Simulation summary

Crystal	Space group	Case	Method	Remark	γ_surf [J m⁻²]
Fe₃Co₂	#123	(110) surface plane, slab thickness = 7.9 Å	PBEsol	-	2.74
Pb₄SnSe₄Te	#166	(112̄0) surface plane, slab thickness = 4.3 Å	r2SCAN	-	0.20
Y2CuSe	Cmcm	(100) surface, 3.9 Å film	PET-OMAD-S (machine-learned potential)	-	1.18
Sc2IrCo	Fm-3m	(110) surface, 4.4 Å film	r2SCAN	-	1.87
Al₂AsSb	#38	(110) surface plane, slab thickness = 7.7 Å	PBEsol	-	0.41
Y3IrNi2Al3	P-62m	(10-10) surface, 18.1 Å film	LDA	doubtful: it includes the strain energy of another functional's geometry	1.65
KNaPdSe₂	#36	(110) surface plane, slab thickness = 10.7 Å	HISS	doubtful: it includes the strain energy of another functional's geometry	0.89
YRhSb	F-43m	(110) surface, 6.9 Å film	r2SCAN	-	1.14
V₆Mo₂Mn	#12	(001) surface plane, slab thickness = 6.3 Å	LDA	doubtful: it includes the strain energy of another functional's geometry	3.55
Cd₄ZnS₄Se	#44	(100) surface plane, slab thickness = 8.1 Å	HSE06	-	0.37
NbV₂W₃Mo₆	#65	(010) surface plane, slab thickness = 4.7 Å	PET-OMAD-S (machine-learned potential)	-	3.65
Pd₃Au₂Al	#65	(010) surface plane, slab thickness = 18.6 Å	PBEsol	-	1.67
Co₂Al₅	#166	(112̄0) surface plane, slab thickness = 6.9 Å	r2SCAN	doubtful: it includes the strain energy of another functional's geometry	1.47
B2 YAl	-	(110) surface plane, slab thickness = 7.6 Å	vdW-DF3-opt1	doubtful: it includes the strain energy of another functional's geometry	1.34
CaMgAgGa	F-43m	(110) surface, 9.8 Å film	HSEsol	doubtful: it includes the strain energy of another functional's geometry	0.73
HfTiNbN3	P3m1	(11-20) surface, 4.6 Å film	MACE-MPA-0 (machine-learned potential)	-	2.45